Compound; Functional; Remark; Reaction energy (each species adsorbed separately) [eV]
the reaction CHC(C)C* → CCC* + CH* on Ru(10-15); rev-vdW-DF2; not checked against measurements; -0.85